First-principles data

[rev-vdW-DF2 on r2SCAN+rVV10 geometries] one neon atom on suspended graphene containing a single carbon vacancy, at the vdW adsorption minimum: net spin moment = 1.87 μB
[optB88-vdW//rev-vdW-DF2] cyclo[CCHCHCHCH]* + O* → cyclo[CCCHCHCH]* + OH* on Ir(100) (remark: not checked against measurements): reaction energy (each species adsorbed separately) = -0.07 eV
[DD-r2SCAN] beta-Ga₂O₃ (space group C2/m), S–Li complex (S(O)–Li(Ga)), global-minimum configuration found for each charge state (remark: not checked against measurements): transition level above valence band (0/-2) = 3.21 eV, pressure coefficient of the transition level's height above the valence band (0/-2) = 10 meV/GPa, pressure coefficient of the transition level's depth below the conduction band (0/-2) = 35 meV/GPa
[PBE0-D3(BJ)/SMD//B3LYP-D4] Ge–Si bond scission in aqueous GeH(SiH₃)(OH)-SiH₃, a molecular model of SiGe, by H2O with the aid of H₃PO₄, 3 more H2O in the explicit shell, etchant at 1 mol/L, alternative route, not the lowest found, dissociative (bond breaks first) (remark: this method missed its lab check; ωB97M-V's barriers for Ge and SiGe are far above those from measured etch rates): Gibbs energy barrier at 25 °C (largest rise from the reactants or any minimum reached first) = 181.0 kJ/mol
[r2SCAN ΔSCF on r2SCAN+rVV10 geometries] hydroxylated m-ZrO₂(001) slab with 7.5 bridge-bonded OH per nm² of surface, C atom (in C12H29N3Ta; bonded to 2 H, N and C; one of 4 alike) of the adsorbed product of the step O-H* + Ta(NtBu)(NEt2)3 → O-Ta(NtBu)(NEt2)2* + HNEt2, surface concentration Γ = 0.93 nm⁻² (remark: not checked against measurements; the product may have lower forms): core-level C 1s binding-energy shift (relative to C bonded to 2 H, N and C in gaseous Ta(NtBu)(NEt2)3, a mean over 6 such atoms) = -0.63 eV, initial-state part of the C 1s shift (relative to C bonded to 2 H, N and C in gaseous Ta(NtBu)(NEt2)3, a mean over 6 such atoms) = 0.22 eV, final-state (screening) part of the C 1s shift (relative to C bonded to 2 H, N and C in gaseous Ta(NtBu)(NEt2)3, a mean over 6 such atoms) = -0.85 eV
[RPBE on r2SCAN geometries] Pt_Ti in a-Ti₃₈B₂₅N₃₇, averaged over sites (remark: not checked against measurements; a learned potential made the glass; some hops differ from the host atom's; sites were chosen for an easy hop of the host's atom): binding energy to a neighbouring Ti vacancy (positive if they attract) = -0.22 eV, activation energy of the vacancy hop relative to Ti's own (barrier difference less binding) = 0.14 eV
[PBE0-D3(BJ) on r2SCAN+rVV10 geometries] amorphous Zn2SiO4, reaction Si-O + H2 → Si-H + H-O of one molecule with one Si-O bond, mean over 3 typical bonds (remark: barely checked against measurements; a learned potential made the glass; probably about 0.2 eV too low, to judge by coupled cluster on molecules; the search is unsure in glasses with a metal; reducing the cations instead may be far more favourable; many such bonds gave no path; at some sites the attacked bond doesn't fully break; a higher saddle may lie on the way; at some sites a higher saddle may lie on the way): transition-state energy (relative to the free gas and the empty glass) = 1.95 eV, activation barrier (from the molecule's lowest state beside the bond) = 1.94 eV
[r2SCAN-D4//ωB97X-D3(BJ)] the reactant complex of the gas-phase abstraction Ni(tmeda)Cl2 + OH → Ni(CH3N(CH2)CH2CH2N(CH3)CH3)Cl2 + H2O, doublet; tmeda: tetramethylethylenediamine (remark: not checked against measurements; spin-contaminated): enthalpy at 298 K relative to the separated reactants = -159.7 kJ/mol
[DFT-r2SCAN] Mn diffusion along the Cu(111)/O-terminated α-Al₂O₃(0001) coincidence interface, coincidence-site match of 13:4 surface cells, θ = 13.9°, Al₂O₃ strain -4.2%, -4.2% (remark: this method missed its lab check; an idealized interface; metastable, as the host can rebuild around the defect): segregation energy from its most stable site in bulk Cu (negative if bound) = -2.36 eV
[ωB97X-D3(BJ)] gas-phase formation of Ni(CH₃O)₂ and HCl from Ni(CH₃O)Cl and CH₃OH by protonolysis: reaction entropy at 298 K and 1 bar = -22.5 J/(mol K), zero-point contribution to the reaction enthalpy = -11.0 kJ/mol
[DFT-r2SCAN] TiSi₂ (space group P6₂22), C40 phase, under uniaxial tensile stress along [101̄0]: true tensile stress (at 1% tensile strain) = 3.12 GPa, true tensile stress (at 2.5% tensile strain) = 7.34 GPa, true tensile stress (at 5% tensile strain) = 13.3 GPa, true tensile stress (at 7.5% tensile strain) = 17.8 GPa, true tensile stress (at 10% tensile strain) = 21.0 GPa, true tensile stress (at 12.5% tensile strain) = 22.8 GPa
[PBEsol (partly with r2SCAN force constants) + T-matrix and Boltzmann transport] AlSb (space group F-43m), O on Sb's site, charge +1, O relaxed off the site, no free-carrier scattering, 1e20 defects/cm³, 300 K, relaxation-time approximation (remark: the same calculation in r2SCAN missed its lab check on dopants that give free carriers; the defect's scattering is probably a little low): phonon frequency (below which 50% of the heat is carried) = 0.73 THz, phonon mean free path (below which 50% of the heat is carried) = 450 nm
[r2SCAN ΔSCF on r2SCAN+rVV10 geometries] bare (0001)-oriented β-Si₃N₄ surface, C atom (in C4F5; bonded to F and 2 C, and to N of the surface) of reacted octafluorocyclobutane (split into C4F5 (on N and Si) and 3 × F (on Si)), surface concentration Γ = 0.67 nm⁻² (remark: not checked against measurements; the surface is metastable, as it has a lower form; other products may be lower): core-level C 1s binding-energy shift (relative to C bonded to 2 F and 2 C in gaseous C4F8) = -2.13 eV, initial-state part of the C 1s shift (relative to C bonded to 2 F and 2 C in gaseous C4F8) = -0.39 eV, final-state (screening) part of the C 1s shift (relative to C bonded to 2 F and 2 C in gaseous C4F8) = -1.74 eV
[PBEsol ΔSCF on r2SCAN+rVV10 geometries] bare W(110), Si atom (bonded to N and 3 C) of intact adsorbed trimethyl(pyrrolidino)silane, coverage 0.88 per nm² (remark: its lab check passed, but had no case like this; the hole is probably overscreened in this small cell): core-level Si 2p3/2 binding energy (from the Fermi level, calibrated to one measured line) = 101.17 eV
[transition-state theory with Eckart tunneling on ωB97M-V//ωB97X-D3(BJ)] Ti(CH₂)Cl₃ + CH₄ abstraction channel of the gas-phase Ti(CH₃)Cl₃ + CH₃ reaction (remark: not checked against measurements): log10 of the reaction probability per collision (100 °C, high-pressure limit) = -8.3, log10 of the reaction probability per collision (200 °C, high-pressure limit) = -7.5, log10 of the reaction probability per collision (300 °C, high-pressure limit) = -7.0, log10 of the reaction probability per collision (400 °C, high-pressure limit) = -6.5
[DFT (LDA)] anatase TiO2 with 1 Dy for Ti and 1 F for O in 16 formula units, lowest arrangement found, stress-free, space group P1, the ideal anatase cell's axes a ≤ b, single domain at 0 K and fixed strain (remark: the same calculation in r2SCAN+rVV10 missed its lab check; a very soft mode makes the permittivity uncertain along one axis; functionals give different space groups; the cell is polar, so this may be a frozen ferroelectric's response): mean static permittivity = 78.1, static permittivity along a = 45.1, static permittivity along b = 163, static permittivity along c = 25.9
[DFT-HSE06] interstitial O near the interface of HfO2/SiO2 on Si(110), 4.1 Å into the amorphous HfO2 from interface 3, the second interface of SiO2 with HfO2, bonded to 2 Hf + 1 O at charge 0, bonded to 3 Hf at charge -2 (remark: one site in one model; one charge is only metastable; the defect moves or rebonds away from this site; its depth differs with its charge; this method missed its lab check; includes rebonding): mass-weighted displacement ΔQ between the charge states (0/-2) = 18.5 amu^½ Å
[ωB97M-V/SMD//B3LYP-D4] third transition state in the aqueous cleavage of the Si-C bond of Si(OH)F2-CH3 (a cluster model of a low-k organosilicate) by F⁻ with NH4⁺, 3 further explicit waters, etchant at 1 mol/L, its parts already together, associative path; at this point: 2 H transfers: Si-C Wiberg bond order (bond to the leaving group) = 0.70, intrinsic atomic orbital charge on the central Si = 1.82 e, intrinsic atomic orbital charge on the leaving C = -0.92 e
[HSE06 on r2SCAN+rVV10 geometries] cation-codoped polar orthorhombic Hf₀.₅Zr₀.₅O₂ containing Zn (6.25% of cation sites) and W (6.25% of cation sites), zero stress, single Hf₁₄Zr₁₄Zn₂W₂O₆₄ SQS, lowest-energy unconstrained switching path found, 32 f.u. reversed: calculated band gap (at the transition state) = 4.28 eV
[PBE0-D3(BJ)/SMD//B3LYP-D4] HF₂⁻/NH₄⁺-driven aqueous cleavage of the Si-O bond in the SiO_xN_y model cluster Si(NH₂)(OH)₂-OSiH₃, 3 extra explicit H2O, [preassociated etchant] = 1 M, associative alternative to the lowest-energy path found (remark: this method missed its lab check; the vibrations don't confirm a saddle): Gibbs energy barrier at 25 °C (largest rise from the reactants or any minimum reached first) = 71.8 kJ/mol
[rev-vdW-DF2] α-cristobalite SiO2(101) with 4.9 single silanols per nm², band of the Hf-O stretch of O bonded to Ge and Hf (mixed with the Ge-O stretch of O bonded to Ge and Hf; one mode per cell) at the reacting site after the step Ge-O-H* + HfCl4 → Ge-O-HfCl3* + HCl (earlier: GeCl4 binds at O-H and loses Cl as HCl, then H2O replaces the grafted group's Cl with OH, releasing HCl (three times)), 1.6 nm² cell (remark: not checked against measurements; the product may have lower forms): infrared intensity (per cell, field normal to the surface) = 19 km/mol
[DFT-r2SCAN] Mo₃Si (space group Pm3̄n), dissolved K, Δμi ≤ 0 and vacancy E_f ≥ 0 as the only bounds on the rich limits, no limits from other compounds (remark: this method missed its lab check): equilibrium activation energy of diffusion by Mo vacancies, from its most stable site (Mo-rich) = 4.18 eV, equilibrium activation energy of diffusion by Mo vacancies, from its most stable site (Si-rich) = 3.74 eV
[DFT-HSE06] an N vacancy with added H near the interface of SiO2 on GaN(1-100), 0.5 Å into the GaN from interface 1 (remark: one site in one model; its depth differs with its charge; this method missed its lab check): isotropic Ga-69 hyperfine coupling of the atom with the most spin (charge state +1) = 4025.1 MHz
[rev-vdW-DF2] decomposition of surface-bound CHCCCHCHO to surface-bound CHCCCHCO and hydrogen adatom on Rh(100) (remark: not checked against measurements): reaction energy (each species adsorbed separately) = -0.41 eV